Computed values

[r2SCAN+rVV10] VH2(111)/Ca2Al2O5(010) (remark: this method failed a lab check: work of separation): ideal work of separation (W_sep) = 1.11 J/m²
[r2SCAN+rVV10] Pnnm CuSe2(010) on Pnma Rb2ZnCl4(010) (remark: this method failed a lab check: work of separation): ideal work of separation (W_sep) = 0.265 J/m²
[r2SCAN+rVV10] NiSb(10-10)/AlSb(110) (remark: this method failed a lab check: work of separation): ideal work of separation (W_sep) = 0.814 J/m²
[r2SCAN+rVV10] CuInS2(101)/RuAs2(001): ideal work of separation (W_sep) = 1.27 J/m², closest atomic contact across the interface = 2.27 Å, potential step due to the interface dipole = 0.471 eV
[r2SCAN+rVV10] Mo5Ge3(110)/CoGa(110): ideal work of separation (W_sep) = 3.32 J/m², closest atomic contact across the interface = 2.27 Å, Φ(Mo5Ge3) − Φ(CoGa) = -0.448 eV
[r2SCAN+rVV10] Rh(111)/KLaO2(0001), coincidence cell 2 (remark: this method failed a lab check: work of separation): ideal work of separation (W_sep) = 0.485 J/m²
[r2SCAN+rVV10] rhombohedral InSe(0001)/La4Ti3O12(01-12): ideal work of separation (W_sep) = 0.342 J/m², closest atomic contact across the interface = 3.19 Å, potential step due to the interface dipole = 0.353 eV
[r2SCAN+rVV10] Fm-3m LiBr(110) on Pm-3m BaSnO3(100), fit 2: ideal work of separation (W_sep) = 0.795 J/m², closest atomic contact across the interface = 1.98 Å, potential step due to the interface dipole = 1.04 eV
[r2SCAN+rVV10] BaAg5(0001)/Ru(0001): ideal work of separation (W_sep) = 2.74 J/m², closest atomic contact across the interface = 2.63 Å, Φ(BaAg5) − Φ(Ru) = -0.924 eV
[r2SCAN+rVV10] SrSe(100)/RbSmO2(0001): ideal work of separation (W_sep) = 0.159 J/m², closest atomic contact across the interface = 3.79 Å, potential step due to the interface dipole = 0.422 eV
[r2SCAN+rVV10] BaCO3(101)/hexagonal GaN(11-20), coincidence cell 2: ideal work of separation (W_sep) = 0.783 J/m², closest atomic contact across the interface = 1.97 Å, potential step due to the interface dipole = -1.84 eV
[r2SCAN+rVV10] LaOS(110)/V2O5(001): ideal work of separation (W_sep) = 0.771 J/m², closest atomic contact across the interface = 2.56 Å, potential step due to the interface dipole = -3.60 eV